Simulation summary

amorphous GaZnO_x (Ga/Zn = 1/2), O atom (bonded to 2 Ga and 1 Zn at 1.81 to 1.99 Å) (the lower in coupling of 2 such), pristine, quenched model 1
functional: DFT (r2SCAN)
remark: such values missed their lab check; a learned potential made the glass
C_Q(¹⁷O): 4.88 MHz
electric field gradient asymmetry parameter: 0.48

amorphous GaZnO_x (Ga/Zn = 5/1), O atom (bonded to 3 Ga; 3.90 Å from the defect) at an O vacancy (charge +2; the missing O was bonded to 4 Ga; nearest metals Ga at 1.9 Å, Ga at 2.1 Å, Ga at 2.2 Å, Ga at 2.4 Å and Ga at 3.6 Å)
functional: LAK on r2SCAN geometries
remark: such values missed their lab check; a learned potential made the glass
C_Q(¹⁷O): 5.50 MHz

amorphous In-Ga-Zn-O (In:Ga:Zn = 4:2:3), O atom (bonded to 2 In and 2 Zn at 1.90 to 2.35 Å), pristine, quenched model 5
functional: LAK on r2SCAN geometries
remark: such values missed their lab check; a learned potential made the glass
C_Q(¹⁷O): 1.12 MHz

a-InGaZnO4 cooled at a rate of 270 × 10¹² K/s, O atom (bonded to 3 Ga at 1.83 to 1.89 Å), pristine, quenched model 5
functional: LAK on r2SCAN geometries
remark: such values missed their lab check; a learned potential made the glass
C_Q(¹⁷O): 5.09 MHz

amorphous In-Ga-Zn-O (In:Ga:Zn = 4:1:1), O atom (bonded to 3 In and 1 Zn; 2.96 Å from the defect) at an O vacancy holding one H (charge +1; as H on metal; the missing O was bonded to 2 In, 1 Ga and 1 Zn; nearest metals Ga at 2.0 Å, Zn at 2.2 Å, In at 2.4 Å, In at 2.6 Å and In at 2.8 Å)
functional: LAK on r2SCAN geometries
remark: such values missed their lab check; a learned potential made the glass
C_Q(¹⁷O): -1.79 MHz

amorphous InZnO_x (In/Zn = 1/5), O atom (bonded to 4 Zn; 2.95 Å from the defect) at an O vacancy holding one H (charge +1; as H on metal; the missing O was bonded to 4 Zn; nearest metals Zn at 2.0 Å, Zn at 2.1 Å, Zn at 2.2 Å, Zn at 2.6 Å and Zn at 3.6 Å)
functional: LAK on r2SCAN geometries
remark: such values missed their lab check; a learned potential made the glass; includes a lasting rearrangement of the glass
C_Q(¹⁷O): -1.98 MHz

amorphous InGaO_x (In/Ga = 1/1), O atom (bonded to 3 Ga; 3.28 Å from the defect) at interstitial H (charge -1; as a hydroxyl; nearest metals In at 2.4 Å, Ga at 2.5 Å, In at 2.5 Å, In at 2.7 Å and Ga at 3.0 Å)
functional: LAK on r2SCAN geometries
remark: such values missed their lab check; a learned potential made the glass; metals trap two of the electrons, and in HSE06 such forms are almost never as stable as charge +1; includes a lasting rearrangement of the glass
C_Q(¹⁷O): 5.06 MHz

amorphous In-Ga-Zn-O (In:Ga:Zn = 1:4:1), O atom (bonded to 3 Ga; 2.66 Å from the defect) at interstitial H (charge -1; as a hydroxyl; nearest metals Ga at 2.4 Å, Ga at 2.4 Å, Ga at 2.4 Å, Ga at 2.5 Å and Ga at 2.8 Å)
functional: DFT (r2SCAN)
remark: such values missed their lab check; a learned potential made the glass; it may ionize in a larger cell; metals trap two of the electrons, and in HSE06 such forms are almost never as stable as charge +1
C_Q(¹⁷O): 5.99 MHz
electric field gradient asymmetry parameter: 0.34

amorphous In-Ga-Zn-O (In:Ga:Zn = 3:1:1), O atom (bonded to 3 In and 1 Ga; 2.88 Å from the defect) at interstitial H (charge +1; as a hydroxyl; nearest metals In at 2.4 Å, In at 2.8 Å, Zn at 2.8 Å, In at 2.8 Å and In at 2.9 Å)
functional: HSE06 on r2SCAN geometries
remark: such values missed their lab check; a learned potential made the glass; the sign means little, as η is near 1
C_Q(¹⁷O): 2.52 MHz

amorphous In-Ga-Zn-O (In:Ga:Zn = 5:1:6), O atom (bonded to 2 In and 2 Zn; 3.01 Å from the defect) at an O vacancy holding two H (charge 0; as two H on metals; the missing O was bonded to 1 In, 1 Ga and 1 Zn; nearest metals Zn at 1.9 Å, Ga at 1.9 Å, In at 2.3 Å, Zn at 3.4 Å and Zn at 3.5 Å)
functional: LAK on r2SCAN geometries
remark: such values missed their lab check; a learned potential made the glass
C_Q(¹⁷O): 2.86 MHz

amorphous In-Ga-Zn-O (In:Ga:Zn = 1:3:2), O atom (bonded to 1 In and 2 Ga at 1.91 to 2.09 Å), pristine, quenched model 3
functional: DFT (r2SCAN)
remark: such values missed their lab check; a learned potential made the glass
C_Q(¹⁷O): 4.97 MHz
electric field gradient asymmetry parameter: 0.52

amorphous InGaO_x (In/Ga = 3/1), O atom (bonded to 1 In and 2 Ga; 2.72 Å from the defect) at an O vacancy (charge 0; the missing O was bonded to 2 In and 2 Ga; nearest metals Ga at 1.8 Å, In at 1.9 Å, Ga at 2.2 Å, In at 2.7 Å and Ga at 3.3 Å)
functional: LAK on r2SCAN geometries
remark: such values missed their lab check; a learned potential made the glass; it may ionize in a larger cell
C_Q(¹⁷O): 4.49 MHz

amorphous In2O3 (a-In2O3), O atom (bonded to 4 In at 2.13 to 2.31 Å), pristine, quenched model 4
functional: HSE06 on r2SCAN geometries
remark: such values missed their lab check; a learned potential made the glass
C_Q(¹⁷O): 1.99 MHz

amorphous In-Ga-Zn oxide (In:Ga:Zn = 2:3:1), O atom (bonded to 3 In and 1 Zn at 2.13 to 2.22 Å), defect-free, quenched sample 1
functional: DFT (r2SCAN)
remark: such values missed their lab check; a learned potential made the glass
C_Q(¹⁷O): 2.54 MHz
electric field gradient asymmetry parameter: 0.69

amorphous In-Ga-Zn oxide (In:Ga:Zn = 10:1:1), O atom (bonded to 4 In; 3.53 Å from the defect) at an O vacancy (charge 0; the missing O was bonded to 3 In; nearest metals In at 1.7 Å, In at 2.1 Å, In at 2.1 Å, In at 3.1 Å and In at 3.6 Å)
functional: LAK on r2SCAN geometries
remark: such values missed their lab check; a learned potential made the glass
C_Q(¹⁷O): 2.57 MHz

amorphous InZnO_x (In/Zn = 1/2), O atom (neighbours Zn at 1.89 Å (which has 4 O), Zn at 1.89 Å (4 O), In at 2.03 Å (5 O); 2.69 Å from the defect) at an O vacancy holding one H (charge +1; as H on metal; the missing O was bonded to 1 In and 3 Zn; nearest metals Zn at 1.6 Å, Zn at 2.3 Å, In at 2.3 Å, Zn at 2.9 Å and Zn at 3.6 Å)
functional: LAK on r2SCAN geometries
remark: such values missed their lab check; a learned potential made the glass; includes a lasting rearrangement of the glass
C_Q(¹⁷O): 5.03 MHz
electric field gradient asymmetry parameter: 0.26

amorphous In-Ga-Zn-O (In:Ga:Zn = 2:2:1), O atom (bonded to 2 In and 1 Ga; 3.17 Å from the defect) at interstitial H (charge +1; as a hydroxyl; nearest metals Zn at 2.4 Å, Zn at 2.6 Å, In at 2.7 Å, In at 2.7 Å and In at 2.8 Å)
functional: DFT (r2SCAN)
remark: such values missed their lab check; a learned potential made the glass
C_Q(¹⁷O): 4.45 MHz
electric field gradient asymmetry parameter: 0.81

amorphous In-Ga-Zn-O (In:Ga:Zn = 3:1:2), O atom (bonded to 2 In and 1 Ga; 2.35 Å from the defect) at interstitial H (charge -1; as a hydroxyl; nearest metals In at 2.6 Å, In at 2.6 Å, Ga at 2.7 Å, Zn at 2.8 Å and In at 3.1 Å)
functional: HSE06 on r2SCAN geometries
remark: such values missed their lab check; a learned potential made the glass; it may ionize in a larger cell; metals trap two of the electrons, and in HSE06 such forms are almost never as stable as charge +1
C_Q(¹⁷O): 5.07 MHz

amorphous Ga2O3, O atom (bonded to 3 Ga; 2.24 Å from the defect) at an O vacancy holding one H (charge +1; as H on metal; the missing O was bonded to 4 Ga; nearest metals Ga at 1.8 Å, Ga at 2.1 Å, Ga at 2.2 Å, Ga at 2.3 Å and Ga at 3.4 Å)
functional: HSE06 on r2SCAN geometries
remark: such values missed their lab check; a learned potential made the glass
C_Q(¹⁷O): 5.71 MHz

amorphous In-Ga-Zn-O (In:Ga:Zn = 2:1:1), O atom (bonded to 2 In and 2 Zn; 2.89 Å from the defect) at interstitial H (charge -1; as a hydroxyl; nearest metals Zn at 2.4 Å, Zn at 2.5 Å, In at 2.6 Å, In at 2.8 Å and In at 3.0 Å)
functional: LAK on r2SCAN geometries
remark: such values missed their lab check; a learned potential made the glass; metals trap two of the electrons, and in HSE06 such forms are almost never as stable as charge +1
C_Q(¹⁷O): -2.62 MHz